1. NaTa$_3$O$_8$ (Ibam): r²SCAN static relative permittivity ε$_s$ entering the polaron model 42.4, mode-averaged longitudinal polar-optical phonon energy 72 meV